Calculated properties

At the r²SCAN+rVV10//rev-vdW-DF2 level, the reaction Al(Me-amd)(CH₃)₂* → Al(CH₃)₂* + Me-amd* on Al-terminated NiAl(100) (Me-amd: N,N'-dimethylacetamidinate) (remark: the same calculation in rev-vdW-DF2 missed its lab check; the barrier may be far too high, as the path may not begin at the reactant's lowest pose) shows a barrier height from the adsorbed reactant to the transition state of 0.88 eV and an ETS − E(gas-phase reactant) of -2.46 eV.
At the HSE level, a near-interface carbon interstitial in SiO₂/4H-SiC(11̄00) (0.6 Å into the amorphous SiO2 from interface 2, bonded to 1 C + 1 O at charge +2, bonded to 1 C + 2 Si at charge -2) (remark: one site in one model) shows a total spin magnetisation in charge state 0 of 0.00 Bohr magnetons, a minimum bond length at the C atom (C–O bond), charge state 0 of 1.336 Å and a Q(C) from IAO analysis, charge state 0 of -0.01 e.
According to r²SCAN + Kubo-Greenwood on PBEsol geometries, randomly distributed substitutional Sn on Mo sites in Mo [Im3̄m, #229] (12.0 per 100 lattice sites, atoms at rest, averaged over directions) has a residual electrical resistivity of 104 μΩ·cm and a specific residual resistivity of the defects ρ0/c of 8.7 μΩ cm per % of sites.
According to HSE06 on r²SCAN geometries, InSb (F-43m) with Sn replacing 6.25% of the In atoms (9.0×10²⁰ cm⁻³) (periodic array of neutral dopants, at the undoped r2SCAN+rVV10 lattice, no spin-orbit coupling) (remark: this method missed its lab check) has a computed Δ(EC − EV) of the pristine host with the same density n of jellium-compensated electrons of -0.036 eV.
According to r²SCAN, Bi_Ta in TaSi₂ [P6₂22, #180] (remark: not checked against measurements) has a heat of solution of bismuth (references: bulk Bi and bulk Ta) of 7.23 eV.
At the PBEsol ΔSCF on r²SCAN+rVV10 geometries level, an N atom (in C12H33N4Zr; bonded to H, 2 C and Zr; donating an H bond to O) of reacted Zr(NEtMe)4 (turned into C12H33N4Zr (with H from the slab, on O)) on amorphous Al2O3 with 7.2 OH per nm² (coverage 0.45 per nm²) (remark: not checked against measurements; one small patch, and a learned potential made the glass; the surface is metastable, as it has a lower form; other products may be lower) shows a N 1s binding energy shift relative to N bonded to 2 C and Zr in gas-phase TEMAZ of 1.82 eV.
At the detailed balance with unit sticking on r²SCAN+rVV10//rev-vdW-DF2 level, c-C5H6/RuAl(110) (Al/Ru-terminated) (remark: the same calculation in rev-vdW-DF2 missed its lab check on binding energies; the slab's lower magnetic state isn't used) shows a common logarithm of the desorption rate coefficient k_des in s⁻¹ at 200 °C of -5.6, a common logarithm of the desorption rate coefficient k_des in s⁻¹ at 300 °C of -1.5 and a common logarithm of the desorption rate coefficient k_des in s⁻¹ at 400 °C of 1.3.
According to HSE06 ΔSCF on r²SCAN geometries, a Zn atom (neighbours O at 1.96, 2.04, 2.08, 2.22 and 2.26 Å; nearest metal In at 2.99 Å; 1.74 Å from the defect) at an O vacancy (charge +2; the missing O was bonded to 2 In and 1 Zn; nearest metals Zn at 1.7 Å, In at 2.5 Å, In at 2.6 Å, In at 3.4 Å and In at 3.5 Å) in amorphous 10:1:1 indium-gallium-zinc oxide (remark: not checked against measurements; a learned potential made the glass; without the cell's charged background, about 0.2 eV higher per unit of positive charge) has an EB(Zn 2p) − ⟨EB(Zn 2p, defect-free film)⟩ of 0.69 eV.
At the r²SCAN on r²SCAN+rVV10 geometries level, a surface Si atom (bonded to 4 Si; 2.0 Å below the adsorbate-free surface's top heavy atom; one of 2 alike) beside reacted BCl3 (split into BCl2 (on Si) and Cl (on Si)) on bare Si(111), with adatoms and rest atoms (2×2) (coverage 0.65 per nm²) (remark: the real surface's full reconstruction is left out; other products may be lower) shows a ground-state Bader charge of Si of 0.02 e, a final-state partial charge on Si from Bader analysis, including the charge of the core hole of -1.46 e and a highest minus lowest initial-state Si 2p3/2 core-level shift (CLS) among like atoms of 0.10 eV.
At the r²SCAN level, a Ga atom (bonded to 4 O; 2.97 Å from the defect) at interstitial H (charge +1; as a hydroxyl; nearest metals In at 2.7 Å, In at 2.7 Å, In at 2.8 Å, Ga at 3.0 Å and Ga at 3.4 Å) in amorphous In-Ga-O with In:Ga = 1:1 (remark: such values missed their lab check; a learned potential made the glass) shows a ⁷¹Ga quadrupolar coupling constant C_Q of 17.5 MHz and an EFG tensor asymmetry of 0.85.
At the PBEsol ΔSCF on r²SCAN geometries level, the (C_B + V_N) complex in h-BN [P6₃/mmc, #194] (at the measured lattice, charge -2, atom: B with 2 N at 1.47 to 1.57 Å and 1 C at 1.55 Å, 1.5 Å from the defect) (remark: such values missed their lab check, which had only other elements) shows a change in boron 1s binding energy from its perfect-crystal value of -2.35 eV.
At the r²SCAN level, the (F_O + Hᵢ) complex in ordered Hf₀.₅Zr₀.₅O₂ [Pc, #7] (on the O site with 1 Hf + 2 Zr neighbours at a mean 2.11 Å, net spin 0 μB at charge +2 and 1 μB at charge +1) (remark: one charge is never the lowest (negative U); the pair isn't bound at some charges; such energies were too low in their lab check) shows a vertical photoionisation energy for electron release from charge state +1 of 0.97 eV.
According to optB88-vdW//rev-vdW-DF2, SiHCl₃* → SiCl₃* + H* on Br-precovered, Si-terminated tetragonal MoSi₂(112) (6.5 Br/nm²) (1.24 nm² cell) (remark: the same calculation in rev-vdW-DF2 missed its lab check on clean surfaces' barriers; the layer has a lower arrangement that the search missed; the surface itself rearranges; counts from the reactant's rearranged layer; the top may be too high, as its layer is in a higher form than the reactant's; it binds differently on the clean surface) has a coverage-induced shift of the transition-state energy from its clean-surface value, both relative to the gas phase of 1.19 eV.
At the r²SCAN level, Niᵢ in monoclinic HfO₂ (net spin 1 μB at charge -1 and 0 μB at charge -2) (remark: one charge is never the lowest (negative U); such energies were too low in their lab check) shows a vertical photoionisation energy for electron release from charge state -2 of 2.09 eV.
According to r²SCAN+rVV10//rev-vdW-DF2, the reaction RhCl(CO)2* → RhCl(CO)* + CO* on Rh(211) precovered with 11.2 H per nm² (1.07 nm² cell) (remark: the same calculation in rev-vdW-DF2 missed its lab check on clean surfaces' barriers; the barrier may be too high, as the path starts above the reactants' lowest state; any barrier to entering the layer is left out; the slab's lower magnetic state isn't used) has an ETS − E(gas-phase reactant) of -4.00 eV.
At the HSE06 on r²SCAN geometries level, a Ga atom (bonded to 4 O; 3.29 Å from the defect) at interstitial H (charge -1; as a hydroxyl; nearest metals Ga at 2.4 Å, Ga at 2.5 Å, Ga at 2.8 Å, Ga at 3.0 Å and Ga at 3.2 Å) in amorphous Ga-Zn-O with Ga:Zn = 5:1 (remark: such values missed their lab check; a learned potential made the glass; metals trap two of the electrons; includes a lasting rearrangement of the glass) shows a ⁷¹Ga quadrupolar coupling constant C_Q of 22.2 MHz.